CaV₂O₅ in P2₁/m, No. 11, Cd_V, 1 in every 8 substituted
functional: DFT-HSE06
calculated largest Eg near the Fermi energy: 2.243 eV
calculated gap between the highest occupied and lowest unoccupied levels: 2.243 eV
cell spin magnetic moment: 1 μ_B
largest on-site spin moment: 0.774 μ_B

WAl₄ in Cm, No. 8, Sb_W (11-fold site), 1 in every 6 substituted
functional: N12
remark: doubtful: it includes the strain energy of another functional's geometry
ΔE_sub: 2.34 eV

ordered Sn₀.₂Ge₀.₈ in C2/m, No. 12, Al_Sn, 1 in every 6 substituted
functional: DFT-HSE06
remark: doubtful: it includes the strain energy of another functional's geometry
ΔE_sub: -0.43 eV

Cs2NaTiBr6 in Fm-3m
functional: DFT-r2SCAN
E_f: -1.90 eV per atom